At the DFT-r2SCAN level, a Ga atom (bonded to 4 O; 3.69 Å from the defect) at an O vacancy (charge +2; the missing O was bonded to 2 Ga and 2 Zn; nearest metals Zn at 1.8 Å, Zn at 2.5 Å, Ga at 2.5 Å, Ga at 2.6 Å and Zn at 3.5 Å) in low-density a-InGaZnO₄ (ρ = 5.24 g/cm³) (remark: such values missed their lab check; a learned potential made the glass; includes a lasting rearrangement of the glass; the sign means little, as η is near 1) shows a ⁷¹Ga quadrupolar coupling constant C_Q of 14.9 MHz and a η_Q of 0.98. At the LAK on r2SCAN geometries level, a Ga atom (bonded to 4 O; 3.66 Å from the defect) at an O vacancy (charge 0; the missing O was bonded to 3 Ga; nearest metals Ga at 1.4 Å, Ga at 1.6 Å, Ga at 2.1 Å, Ga at 3.0 Å and Ga at 3.4 Å) in amorphous Ga₂O₃ (remark: such values missed their lab check; a learned potential made the glass) shows a ⁷¹Ga quadrupolar coupling constant C_Q of -11.6 MHz.